Computed values

| compound | symmetry | theory | result |
|---|---|---|---|
| HfTa3C4 | Pm-3m | PET-OMAD-S (machine-learned potential) | arithmetic mean of the Voigt and Reuss shear moduli 161.2 GPa; Hill Young's modulus EH 407.9 GPa; max. Γ phonon freq. (computed cell) 658.3 cm⁻¹; ΔH_mix relative to TaC (Fm-3m) and HfC (Fm-3m) -23.20 meV atom⁻¹; ν (Hill average) 0.265; longitudinal acoustic velocity (polycrystalline average) 5.949 km s⁻¹ |
| Al3PSb2 | I-4m2, #119 | PET-OMAD-S (machine-learned potential) | ΔHf -0.22 eV/atom |